CaSnP2O8 (space group C2/m)
functional: HSE06
onset of strong absorption (10 per μm): 6.855 eV
reflectance at 589 nm: 5.884 %
refractive index at 589 nm: 1.641
extinction coefficient at 589 nm: 0.000
refractive index at 193 nm: 1.896
extinction coefficient at 193 nm: 0.028

CsHg2TlTe4 (space group I222)
functional: PBEsol+D3(BJ)
remark: doubtful: it relaxed to a cell whose proportions differ from the given one's by over 8%
onset of strong absorption (10 per μm): 1.418 eV
reflectance at 589 nm: 40.87 %
refractive index at 589 nm: 4.071
extinction coefficient at 589 nm: 1.350
refractive index at 193 nm: 1.305
extinction coefficient at 193 nm: 1.825

Cd8SeTe7 (space group Pmm2)
functional: M08-SO
onset of strong absorption (10 per μm): 3.538 eV
reflectance at 589 nm: 19.30 %
extinction coefficient at 589 nm: 0.000

In3Ga3PAs5 (space group R3)
functional: rMGGAC
onset of strong absorption (10 per μm): 2.882 eV
reflectance at 589 nm: 27.95 %
refractive index at 589 nm: 3.242
extinction coefficient at 589 nm: 0.074
refractive index at 193 nm: 1.588
extinction coefficient at 193 nm: 2.777

SnPbGe4Si10 (space group Amm2)
functional: TASK
onset of strong absorption (10 per μm): 2.446 eV
reflectance at 589 nm: 37.26 %
refractive index at 589 nm: 4.129
extinction coefficient at 589 nm: 0.130
refractive index at 193 nm: 1.131
extinction coefficient at 193 nm: 2.782

Ba3SrSnS5 (space group Cm)
functional: r2SCAN
onset of strong absorption (10 per μm): 1.890 eV
refractive index at 193 nm: 2.021
extinction coefficient at 193 nm: 1.308

SrCaAg4Ge2S8 (space group P222)
functional: r2SCAN
onset of strong absorption (10 per μm): 2.755 eV
reflectance at 589 nm: 23.29 %
refractive index at 589 nm: 2.865
extinction coefficient at 589 nm: 0.047
refractive index at 193 nm: 2.238
extinction coefficient at 193 nm: 1.794

KTaO3 (space group Pm-3m), As replacing Ta, 25% As
functional: PBEsol
onset of strong absorption (10 per μm): 3.373 eV
reflectance at 589 nm: 18.48 %
refractive index at 589 nm: 2.508
extinction coefficient at 589 nm: 0.001
refractive index at 193 nm: 1.167

InAl4Sb5 (space group Imm2)
functional: r2SCAN
onset of strong absorption (10 per μm): 2.224 eV
reflectance at 589 nm: 38.74 %
refractive index at 589 nm: 4.279
refractive index at 193 nm: 0.830
extinction coefficient at 193 nm: 2.265

Cs2AgCuBr5Cl (space group I4mm)
functional: r2SCAN
onset of strong absorption (10 per μm): 0.250 eV
reflectance at 589 nm: 16.72 %
refractive index at 589 nm: 1.345
extinction coefficient at 589 nm: 0.981
refractive index at 193 nm: 2.134
extinction coefficient at 193 nm: 0.439

BaN3Cl (space group P21/m)
functional: LAK
onset of strong absorption (10 per μm): 5.052 eV
reflectance at 589 nm: 10.14 %
refractive index at 589 nm: 1.934
extinction coefficient at 589 nm: 0.000
refractive index at 193 nm: 1.442
extinction coefficient at 193 nm: 1.390

Mg4SeO3 (space group Pm-3m)
functional: HSE06
onset of strong absorption (10 per μm): 5.818 eV
reflectance at 589 nm: 9.941 %
refractive index at 589 nm: 1.921
extinction coefficient at 589 nm: 0.000
refractive index at 193 nm: 2.457
extinction coefficient at 193 nm: 0.220

PbHfO3 (space group R-3c)
functional: r2SCAN
onset of strong absorption (10 per μm): 3.752 eV
reflectance at 589 nm: 18.51 %
refractive index at 589 nm: 2.510
extinction coefficient at 589 nm: 0.000
refractive index at 193 nm: 2.615
extinction coefficient at 193 nm: 1.690

FeRuAl6 (space group Pmn21)
functional: r2SCAN-L
onset of strong absorption (10 per μm): 1.046 eV
reflectance at 589 nm: 47.86 %
refractive index at 589 nm: 4.773
extinction coefficient at 589 nm: 1.813
refractive index at 193 nm: 1.204
extinction coefficient at 193 nm: 2.662

MoWS2Se2 (space group P2/m)
functional: r2SCAN+D3(BJ)
onset of strong absorption (10 per μm): 1.867 eV
reflectance at 589 nm: 38.78 %
refractive index at 589 nm: 4.239
extinction coefficient at 589 nm: 0.501
refractive index at 193 nm: 1.740
extinction coefficient at 193 nm: 2.288

Lu4SnGe3O14 (space group R-3m)
functional: HSE06
onset of strong absorption (10 per μm): 6.379 eV
reflectance at 589 nm: 10.54 %
refractive index at 589 nm: 1.961
extinction coefficient at 589 nm: 0.000
refractive index at 193 nm: 2.412
extinction coefficient at 193 nm: 0.162

SiSTe (space group P21/c)
functional: HSE06+D3(BJ)
onset of strong absorption (10 per μm): 3.163 eV
reflectance at 589 nm: 20.15 %
refractive index at 589 nm: 2.629
extinction coefficient at 589 nm: 0.000
refractive index at 193 nm: 2.392
extinction coefficient at 193 nm: 1.729

PbMgSnSe3 (space group C2)
functional: PBEsol
remark: doubtful: it relaxed to a cell whose proportions differ from the given one's by over 8%
onset of strong absorption (10 per μm): 1.388 eV
reflectance at 589 nm: 52.43 %
refractive index at 589 nm: 5.370
extinction coefficient at 589 nm: 2.140
refractive index at 193 nm: 1.498
extinction coefficient at 193 nm: 2.008

monoclinic Ga2S3 (space group Cc)
functional: PBEsol
onset of strong absorption (10 per μm): 3.162 eV
reflectance at 589 nm: 24.02 %
refractive index at 589 nm: 2.921
extinction coefficient at 589 nm: 0.057
refractive index at 193 nm: 2.377
extinction coefficient at 193 nm: 2.052

Na2AgAsS4 (space group Pmn21)
functional: HSE06
onset of strong absorption (10 per μm): 3.175 eV
reflectance at 589 nm: 14.93 %
refractive index at 589 nm: 2.260
refractive index at 193 nm: 2.041
extinction coefficient at 193 nm: 1.058

La4Cu4S7O (space group R3m)
functional: PBEsol
onset of strong absorption (10 per μm): 1.677 eV
reflectance at 589 nm: 19.79 %
refractive index at 589 nm: 2.508
extinction coefficient at 589 nm: 0.450
refractive index at 193 nm: 2.049
extinction coefficient at 193 nm: 1.523

Pd2SiGeSe6 (space group Cm)
functional: SCAN
onset of strong absorption (10 per μm): 1.858 eV
reflectance at 589 nm: 37.19 %
refractive index at 589 nm: 3.913
extinction coefficient at 589 nm: 0.886
refractive index at 193 nm: 1.906
extinction coefficient at 193 nm: 1.794

Cs2AgCuBr6 (space group I4/mmm)
functional: HSE06
remark: doubtful
onset of strong absorption (10 per μm): 0.470 eV
reflectance at 589 nm: 28.01 %
refractive index at 589 nm: 1.037
extinction coefficient at 589 nm: 1.270
refractive index at 193 nm: 2.069
extinction coefficient at 193 nm: 0.401

Bi3SbSeTe5 (space group Pm)
functional: r2SCAN+D3(BJ)
onset of strong absorption (10 per μm): 1.215 eV
reflectance at 589 nm: 62.44 %
refractive index at 589 nm: 5.968
extinction coefficient at 589 nm: 3.873
refractive index at 193 nm: 1.102
extinction coefficient at 193 nm: 1.063